Computed values

rev-vdW-DF2 predicts that a 4-atom Al cluster on bare rutile TiO2(110) (lowest form found, unreacted with the surface) (remark: the same calculation in r2SCAN+rVV10 missed its lab check; an atom lies within the surface; the lowest form lies wholly beneath the top layer; depends on the slab's thickness) has an energy per atom relative to the bulk metal of -0.86 eV, a binding energy per atom relative to free atoms (positive = bound) of 4.21 eV and a binding energy relative to separate adsorbed clusters of 2 and 2 atoms (positive if bound) of -1.27 eV.
DFT-PBEsol gives a 6-atom Co cluster on β-Si3N4(10-10) with 4.5 NH2 and 4.5 NH per nm² (lowest form found, unreacted with the surface) (remark: the same calculation in r2SCAN+rVV10 missed its lab check; an atom lies within the surface) an energy per atom relative to the bulk metal of 2.08 eV, a binding energy per atom relative to free atoms (positive = bound) of 3.74 eV, a binding energy relative to separate adsorbed clusters of 4 and 2 atoms (positive if bound) of 3.85 eV and a binding energy relative to separate adsorbed clusters of 3 and 3 atoms (positive if bound) of 3.21 eV.